O-covered Mo(110) (0.50 ML, threefold sites, 2×1), C atom (in C9H17HfN2; bonded to 3 H and N; one of 4 alike) of reacted HfCp(NMe2)3 (split into C9H17HfN2 (on Mo and O) and C2H6N (on Mo)), coverage 0.89 per nm² by PBEsol ΔSCF on r2SCAN+rVV10 geometries (remark: not checked against measurements; other products may be lower) → shift in carbon 1s binding energy from that of carbon bonded to 3 H and N in cyclopentadienyltris(dimethylamido)hafnium vapour, on adding the work function of the surface without the adsorbate -0.50 eV
amorphous SiO2 with 4.1 OH per nm², C atom (in C4H12N, which has no bond to the surface; bonded to N and 3 C) of reacted tBuNH2 (turned into C4H12N (with H from the slab, with no bond to the surface)), coverage 0.69 per nm² by HSE06 ΔSCF on r2SCAN+rVV10 geometries (remark: not checked against measurements; one small patch, and a learned potential made the glass; the surface is metastable, as it has a lower form; other products may be lower) → core-level C 1s binding-energy shift (relative to C bonded to N and 3 C in gaseous tBuNH2) 1.04 eV
pristine Ru(0001), C atom (in CO; bonded to O, and to 3 Ru of the surface) of reacted tricarbonyl(1,3-cyclohexadiene)ruthenium (split into C8H8O2Ru (on Ru) and CO (on Ru)), coverage 0.99 per nm² by PBEsol ΔSCF on r2SCAN+rVV10 geometries (remark: not checked against measurements; other products may be lower) → core-level C 1s binding-energy shift (relative to C bonded to O and Ru in gaseous Ru(chd)(CO)3, after adding the adsorbate-free surface's work function) -2.66 eV
SiO2 on diamond(111), C atom (bonded to 4 C at 1.54 Å; 4.8 Å into the diamond from the interface) in a stack by r2SCAN ΔSCF on HSE06 geometries (remark: atoms' shifts narrowly missed their lab check; one small model of the interface) → core-level C 1s binding-energy shift (relative to the mean line inside the diamond) 0.00 eV
H-terminated Si(100)-(2×1) (one H per dimer atom), C atom (in C4H9O; bonded to 2 H and 2 C; one of 2 alike) of reacted butanal (turned into C4H9O (with H from the slab, on Si)), coverage 0.85 per nm² by HSE06 ΔSCF on r2SCAN+rVV10 geometries (remark: not checked against measurements; other products may be lower) → core-level C 1s binding-energy shift (relative to C bonded to 2 H and 2 C in gaseous butanal, 1.52 and 1.52 Å from its heavy neighbours) -1.67 eV
SiO2 on the polar faces of 4H-SiC, C atom (bonded to 1 C at 1.67 Å and 3 Si at 1.93 to 1.94 Å; bonded to the added C; 5.9 Å into the 4H-SiC from the interface at the C face (000-1) of 4H-SiC) at C on Si's site (charge 0; 6.4 Å into the 4H-SiC from the interface at the C face (000-1) of 4H-SiC) in a stack by HSE06 ΔSCF (remark: atoms' shifts narrowly missed their lab check; one small model of the interface) → defect-induced shift in the C 1s binding energy of the same atom 0.69 eV
bare Rh(111), C atom (bonded to 3 H and N; one of 4 alike) of intact adsorbed SiMe2(NMe2)2, coverage 1.01 per nm² by PBEsol ΔSCF on r2SCAN+rVV10 geometries (remark: not checked against measurements) → C 1s XPS chemical shift vs. C bonded to 3 H and N in BDMADMS vapor with the adsorbate-free surface's work function added -0.15 eV
amorphous HfO2 with 6.7 OH per nm², C atom (bonded to H and 2 C; one of 5 alike) of intact adsorbed benzaldehyde, coverage 0.84 per nm² by PBEsol ΔSCF on r2SCAN+rVV10 geometries (remark: not checked against measurements; one small patch, and a learned potential made the glass; less sure, as electrons probably drifted into a level that the hole pulls down) → core-level C 1s binding-energy shift (relative to C bonded to H and 2 C in gaseous benzaldehyde, 1.38 and 1.40 Å from its heavy neighbours) -0.74 eV
hydroxylated α-Al$_{2}$O$_{3}$(0001) slab carrying 15.3 bridging OH groups per square nanometer of surface, C atom (in C3H8AlO2; bonded to 3 H and C; one of 2 alike) of the adsorbed product of the step O-AlMe(OiPr)* + H2O → O-Al(OH)(OiPr)* + CH4 (earlier: AlMe2(OiPr) monomer binds at O-H and loses Me as CH4), coverage 0.73 per nm² by r2SCAN ΔSCF on r2SCAN+rVV10 geometries (remark: not checked against measurements; the product may have lower forms) → chemical shift of the C 1s binding energy against C with 3 H and one C as neighbours in the free AlMe2(OiPr) molecule -1.27 eV, initial-state part of the C 1s shift (relative to C bonded to 3 H and C in gaseous AlMe2(OiPr)) -0.44 eV, final-state (screening) part of the C 1s shift (relative to C bonded to 3 H and C in gaseous AlMe2(OiPr)) -0.83 eV
clean RuAl(110), C atom (bonded to O and Co, and to 2 Ru and Al of the surface; one of 2 alike) of intact adsorbed CoCp(CO)2, coverage 1.00 per nm² by RPBE ΔSCF on r2SCAN+rVV10 geometries (remark: not checked against measurements) → C 1s BE shift with respect to C bonded to O and Co in CoCp(CO)2 vapor, with the adsorbate-free surface's WF added -2.60 eV
β-Si3N4(0001) with 6.0 NH2 and 6.0 NH per nm², C atom (in C2H4O; bonded to H, O and C, and to N of the surface) of reacted MeCHO (turned into C2H6NO (with NH2 from the slab, on Si)), coverage 0.67 per nm² by PBEsol ΔSCF on r2SCAN+rVV10 geometries (remark: not checked against measurements; other products may be lower) → core-level C 1s binding-energy shift (relative to C bonded to H, O and C in gaseous MeCHO) -2.96 eV
Ir(111)-(2×2) with 0.25 ML of O in fcc sites, C atom (in C14H17Ru; bonded to 2 H and C, and to Ir of the surface) of the adsorbed product of the step Ru(EtCp)2 → C14H17Ru* + H* (Ru(EtCp)2 dissociates at a C-H bond of an ethyl's CH3), coverage 0.98 per nm² by PBEsol ΔSCF on r2SCAN+rVV10 geometries (remark: not checked against measurements; the product may have lower forms) → core-level C 1s binding-energy shift (relative to C bonded to 2 H and 2 C in gaseous Ru(EtCp)2, after adding the adsorbate-free surface's work function) -1.79 eV